When monoclinic W₄S₃Te₅ (Pm) (-1% uniaxial strain along [010]) is calculated with vdW-DF-cx, the calculated band gap is 0.00 eV.
When cubic MgAgZn₂ (Fm-3m) (at 8 GPa) is calculated with DFT-PBEsol, the calculated band gap is 0.00 eV.
When tetragonal AgInTe₂ (P4/mmm) is calculated with r²SCAN+D4, the calculated band gap is 0.00 eV. When AgInTe2 (I-42d) is measured, the band gap is 1.0 eV (approximate).
When Ca2LaFeO6 (R-3) (-1.2% biaxial strain in the (0001) plane) is calculated with PBE+U, the calculated band gap is 0.81 eV.
When Mn3Cu3ZnAl5 (P4mm) (+1.6% uniaxial strain along [100], other dimensions held) is calculated with DFT-PBEsol, the calculated band gap is 0.00 eV.
When orthorhombic Sn₂ZrTiO₆ (Pmm2) (+2% uniaxial strain along [001]) is calculated with HSE03 (remark: doubtful: the step to a band edge, which was taken from another method's bands, may not hold here), the calculated band gap is 2.60 eV.
When orthorhombic AlB₃N₄ (Pmm2) is calculated with DFT (LDA), the calculated band gap is 2.38 eV.
We ran PBE0@PBE on monoclinic Y₂InN₃ (C2/m) and found that its calculated band gap is 3.32 eV.